{"compound": "Ta3Nb2Ge", "space_group": "Cmmm", "method": "DFT-LDA", "remark": "doubtful: it includes the strain energy of another functional's geometry", "mixing enthalpy with respect to Cmmm Nb5Ge and Cmmm Ta5Ge [meV per atom]": 5.509}